We ran PW91 on Si (space group Ia-3) and found that its energy relative to the lonsdaleite phase is 151.6 meV atom⁻¹.